r²SCAN run on TaN/InAs(110) stack finished: specific interfacial energy = 0.87 J m⁻²
r2SCAN+rVV10 run on P-3m1 Co2AlSi2(0001) on Fd-3m Si(111) (remark: this method failed a lab check: work of separation) finished: W_sep = 2.65 J m⁻²
r2SCAN + SOC run on ReP3 (Pnma) (remark: The undoped crystal's own electrons and holes change the coefficient by 10 μV/K or more up to 10¹⁸ per cm³ at 300 K, up to 10²⁰ at 600 K and up to 10²⁰ at 900 K, and the second set's often at heavier doping and lower temperature too. Those values, of which some even have their sign reversed, hang on the gap, and on giving electrons and holes the same relaxation time. r2SCAN usually makes a gap too narrow. HSE06 gives these bands a gap of 0.39 eV) finished: intrinsic Seebeck coefficient at 300 K = 5 μV/K
r²SCAN run on CrNi5 (Amm2) finished: magnetic moment = 0.5 μ_B/atom
r²SCAN run on YAu8Al2 (C2/m) finished: universal anisotropy factor AU = 5.5
r²SCAN run on Sc-for-Ni substitution at the NiGe/Ge interface, NiGe(101) ∥ Ge(111), 0.9×10¹⁴ cm⁻² (remark: another sort of site lies lower; a nearly equal site gives another shift; an idealized interface; this method failed its lab check) finished: segregation energy E_seg from the NiGe interior = -1.38 eV
r2SCAN + SOC run on CoNi2 (Pnma) finished: magneto-crystalline anisotropy energy density K_MCA = 0.46 MJ/m³, MAE = 0.030 meV per magnetic atom, μ₀H_a = 0.95 T, hardness parameter κ = 0.62, upper bound on (BH)_max = 295 kJ/m³
r²SCAN run on Pd3Cu3Au2 (Pmmm) finished: zz component of the Au electric-field-gradient tensor in its principal axis system = 7.28 ×10²¹ V/m², (Vxx − Vyy)/Vzz at the Au site = 0.81, abs(CQ) for Au = 96.3 MHz, position of the highest-frequency peak in the gold NQR spectrum = 53.2 MHz
r2SCAN+rVV10 shifted to the HSE06 gap run on TlAg2CaCl8 (P2/m) finished: ideal solar cell efficiency η (thickness L = 0.5 μm, direct absorption) = 16.4 %
r²SCAN run on Na2BSO4F3 (P-1), at 300 K finished: specific-heat-weighted anharmonic phonon linewidth in percent of frequency = 5.2
HSE06 + SOC run on Bi4Te5S (Cm), holes finished: absolute Seebeck coefficient S(T = 600 K) at doping level N = 1e+18 cm⁻³ = -5 μV/K, absolute Seebeck coefficient S(T = 600 K) at doping level N = 1e+21 cm⁻³ = 66 μV/K
r2SCAN+rVV10 run on monoclinic MoTe2(001) on a rhombohedral CuRhO2(10-14) substrate finished: minimum atom–atom distance between film and substrate = 3.15 Å, interface dipole = -1.25 eV
r2SCAN+rVV10 run on trigonal IrGe4(0001) on a cubic ZnRh2O4(111) substrate (remark: this method failed a lab check: work of separation) finished: W_sep = 2.64 J m⁻²
r2SCAN with HSE06 band edges run on Si2(CN2)N2 (Aea2), interstitial Si (remark: further charges may be stable) finished: (2+/4+) thermodynamic transition level above the valence band edge = 0.38 eV
r2SCAN with HSE06 band edges run on TlVO(SO4)2 (P2_12_12_1), chromium replacing vanadium, in the growth regime where the defect forms most readily finished: defect formation energy at mid-gap = 1.50 eV
r2SCAN + SOC run on GdBi2O4I (P4/mmm) finished: magneto-crystalline anisotropy energy density K_MCA = 0.071 MJ/m³, MAE = 0.066 meV per magnetic atom